DFT results

Crystal	Space group	Functional	Electronic density of states near the Fermi level (within about 0.4 eV) [states/eV per atom]
Ti2TaNi6Pt3	Pmm2	DFT-PBE	0.568